Computed values

formula, symmetry, case, theory, result
cubic TiRuFeGe, "F-43m, No. 216", -, PBEsol+DMFT, largest lasting moment of a d shell in the paramagnet 0.027 μB; largest instantaneous moment of a d shell 1.653 μB
Ba9Ga4, I4/m, "(101) surface, 10.4 Å film", HISS, work function 2.25 eV